First-principles data

Task: estimate the ωB97M-V/SMD//B3LYP-D4 result for aqueous-phase scission of the germanium–oxygen bond in Ge(OH)3-OGe(OH)3 (a molecular model for GeO2) by the HF2⁻ ion (1 additional explicit water molecule(s), etchant 1 mol/L, associative pathway) (remark: this method missed its lab check; in ωB97M-V/SMD it lies below a neighboring minimum, so is no barrier from that side; with so few waters the separated reactants lie too high, so the etchant seems too reactive).
Answer: G(TS2) − G(separated reactants) for H transfer at 25 °C 3.4 kJ mol⁻¹

Q: What does LAK on r2SCAN geometries give for a Zn atom (bonded to 4 O and 1 H; to 4 O without the defect; 2.11 Å from the defect) at interstitial H (charge -1; as H on metal; nearest metals Ga at 1.5 Å, Zn at 2.1 Å, Ga at 2.7 Å, Zn at 2.9 Å and Ga at 3.1 Å) in amorphous Ga-Zn-O with Ga:Zn = 1:1 (remark: such values missed their lab check; a learned potential made the glass; usually not the lowest form at this charge)?
A: The zinc-67 quadrupolar coupling C_Q is -23.2 MHz.

Task: estimate the ωB97M-V/SMD//B3LYP-D4 with no outer waters result for the aqueous conversion of [Cr(NH3)(H2O)5]²⁺ (octahedral, quintet) to [Cr(NH3)(H2O)4]²⁺ (square pyramidal, quintet) (balanced by liquid water) (remark: not checked against measurements).
Answer: standard Gibbs free energy change at 25 °C 2.8 kJ mol⁻¹

Q: What does r²SCAN give for an O atom (bonded to 2 In, 1 Ga and 1 Zn at 2.07 to 2.16 Å) in amorphous phase of In-Ga-Zn-O with 3:2:1 cation stoichiometry (no defects, quench #3) (remark: such values missed their lab check; a learned potential made the glass)?
A: The ¹⁷O quadrupolar coupling constant C_Q is 2.59 MHz and the EFG tensor asymmetry is 0.64.

Task: estimate the ωB97M-V//ωB97X-D3(BJ) result for the reactant-side complex (gas-phase ligand exchange, WO2Cl2 + Al(C2H5)3 → WO2(C2H5)Cl + Al(C2H5)2Cl) (S = 0) (remark: not checked against measurements).
Answer: relative enthalpy at 298 K (vs. separated reactants) -65.1 kJ mol⁻¹

Q: What does PBEsol give for the fcc Cu Σ9 (221)/[1-10] symmetric tilt GB with Te substituted for Cu (1 Te/(0.39 nm² GB), tension ⊥ GB, T = 0 K, fixed lateral cell, 80-site bicrystal, min. width 5.1 Å, GB–GB distance 12 Å, ε vs. clean bicrystal length, tension > 0)?
A: The axial stress at an applied strain of 0% is -6.1 GPa, the axial stress at an applied strain of 3% is 0.5 GPa, the axial stress at an applied strain of 6% is 5.7 GPa and the axial stress at an applied strain of 9% is 9.7 GPa.

Task: estimate the r2SCAN molecular dynamics result for the recoil ejection of MoS from the surface of initially bare Mo(110), then modified (added S: 1.2 per nm²) (kick along the outward normal to the group MoS as a whole with ligands that it shared with its neighbours, which has 10 Mo-Mo and 3 S-Mo bonds to the surface and whose Mo lies 1.66 Å below the highest atom, 0.84 nm² cell at 0 K, one trajectory after a recoil of 10.77 eV, the departing fragment being the kicked atoms with any ligands that hung on them, less any that have broken away).
Answer: local magnetic moment of the ejected fragment (atomic spheres) at 14.31 fs 0.00 Bohr magnetons, local magnetic moment of the ejected fragment (atomic spheres) at 28.76 fs 1.61 Bohr magnetons, local magnetic moment of the ejected fragment (atomic spheres) at 47.12 fs 2.47 Bohr magnetons, local magnetic moment of the ejected fragment (atomic spheres) at 69.28 fs 2.82 Bohr magnetons, local magnetic moment of the ejected fragment (atomic spheres) at 101.69 fs 3.98 Bohr magnetons and local magnetic moment of the ejected fragment (atomic spheres) at 169.54 fs 4.51 Bohr magnetons

Q: What does r²SCAN give for an O atom (bonded to 2 In and 1 Ga; to 2 In and 2 Ga without the defect; 2.67 Å from the defect) at interstitial H (charge +1; as a hydroxyl; nearest metals Ga at 2.4 Å, In at 2.6 Å, In at 2.7 Å, In at 2.9 Å and Ga at 3.1 Å) in amorphous In-Ga-O with In:Ga = 1:2 (remark: such values missed their lab check; a learned potential made the glass)?
A: The ¹⁷O quadrupolar coupling constant C_Q is 4.92 MHz and the EFG tensor asymmetry is 0.14.

Q: What does r2SCAN+rVV10 give for a surface N atom (bonded to 3 Ta, and to Ta of the adsorbate; 0.1 Å above the adsorbate-free surface's top heavy atom) beside the adsorbed product of the step N-TaCl4* + H → N-TaCl3* + HCl (earlier: TaCl5 binds at N-H and loses Cl as HCl) on θ-TaN(0001), with a full layer of NH in the places of the next N (adsorbate coverage of 1.12 per nm²) (remark: an idealized termination; the program warned about the relaxation's electronic state; the product may have lower forms)?
A: The d_min(N–Ta) is 2.07 Å, the max. N-Ta bond distance is 2.16 Å and the substrate–adsorbate bond distance d(N–Ta) is 1.95 Å.

Task: estimate the HSE06-D3(BJ)//r2SCAN+rVV10 result for the reaction Si-H* + Sn(NMe2)4 → Si-Sn(NMe2)3* + HNMe2 (ligand exchange on a hydrogen-ended surface) on Si0.5Ge0.5(100)-(2×1), with one H on each dimer atom (1.22 nm² cell) (remark: not checked against measurements; includes a rearrangement after desorption; one random arrangement of the alloy; the saddle may be that of another motion).
Answer: overall kinetic barrier for reaction and desorption (largest cumulative climb between any state and a later one) 0.49 eV

Task: estimate the LAK on r2SCAN geometries result for an O atom (bonded to 1 Ga and 2 Zn; 2.77 Å from the defect) at an O vacancy holding one H (charge +1; as H on metal; the missing O was bonded to 1 Ga and 3 Zn; nearest metals Ga at 1.8 Å, Zn at 2.0 Å, Zn at 2.3 Å, Zn at 2.8 Å and Ga at 3.4 Å) in amorphous In-Ga-Zn oxide (In:Ga:Zn = 1:3:6) (remark: such values missed their lab check; a learned potential made the glass).
Answer: ¹⁷O quadrupolar coupling constant C_Q 4.00 MHz

Task: estimate the rev-vdW-DF2 result for the reaction Ru(Me-amd)2(CO)2* → Ru(CH3NC(CH3)NCH2)(Me-amd)(CO)2* + H* on Ru(0001) precovered with 5.7 CO per nm² (1.59 nm² cell, Me-amd: N,N'-dimethylacetamidinate) (remark: this method missed its lab check on clean surfaces' barriers; the clean surface was searched harder than the layer).
Answer: ΔΔE_TS (covered − clean, each vs. gas phase) 0.28 eV

Task: estimate the rev-vdW-DF2 result for CH3CHNCH3 adsorbed on the Al/Cu-terminated (101) surface of θ-CuAl2.
Answer: ΔZPE_ads 0.05 eV, net atoms-in-molecules (AIM) charge of the adsorbate -1.35 e, work function shift on adsorption at 1 adsorbate per 1.41 nm² -0.27 eV and highest adsorbate normal-mode frequency (harmonic approximation) 2988 cm^-1

Q: What does HSE06+rVV10 on r2SCAN+rVV10 geometries give for one K atom on a free-standing 1H-MoSe2 sheet missing one complete MoSe_6 trigonal prism (adatom at its adsorption site, supercell with 74 sheet atoms)?
A: The ε_HOMO relative to E_vac on the atom's side is -5.40 eV and the LUMO level, with the atom-side vacuum level as zero is -4.93 eV.

Q: What does PW6B95-D3(BJ)//ωB97X-D3(BJ) give for the gas-phase reaction SiF4 + (CH3)3CNH2 → SiF3NHC(CH3)3 + HF (remark: the same calculation in ωB97M-V missed its lab check on activation energies)?
A: The activation enthalpy at 298 K relative to the separated reactants on the singlet surface is 88.8 kJ mol⁻¹.

Task: estimate the HSE06 result for Au migration by the interstitial mechanism in alpha-quartz GeO2 (P3121) (path: the lowest for long-range travel along one line, charge +1) (remark: a rival form or path lies close; not checked against measurements).
Answer: ΔP_min, lowest principal value of the transition-state elastic dipole tensor less the orientational average of the ground-state one (P > 0 for expansion) -3.2 eV, intermediate principal value of the saddle-point elastic dipole tensor relative to the orientation-averaged ground state (positive = expansive) 1.1 eV and largest principal value of the saddle-point elastic dipole tensor relative to the orientationally averaged ground-state dipole tensor (positive for lattice expansion) 4.4 eV